Calculated properties

Within r²SCAN, Cu3Ir2Pt (P-6m2, #187) (+2.25% biaxial strain in the (0001) plane, other dimensions held) is found to have a lowest optical phonon at the zone centre (negative if imaginary) of 39.24 cm⁻¹.
HfTiMoPt (P4mm) was studied in MACE-MPA-0 (machine-learned potential), where its formation energy equals -0.63 eV/atom.
Within PBEsol, Al2MoNb (P4/mmm, #123) (remark: doubtful: the cell is unstable against strain in DFT) is found to have an elastic constant C11 of 171.1 GPa, an elastic constant C12 of 235.9 GPa, an elastic constant C13 of 114.5 GPa, an elastic constant C33 of 259.4 GPa and an elastic constant C44 of 105.1 GPa.
V3Zn4 (P6/mmm, #191) was studied in HISS, where its computed band gap equals 0.00 eV.